Calculated properties

[r2SCAN+rVV10] tetragonal Cd2SbAt in I-42d: nearest-neighbour Cd–Sb distance = 2.73 angstrom, nearest-neighbour Cd–At distance = 3.14 angstrom
[DFT (r2SCAN)] orthorhombic RuRh5Ga6 in Immm: nearest-neighbour Ru–Ga distance = 2.58 angstrom, nearest-neighbour Rh–Ga distance = 2.59 angstrom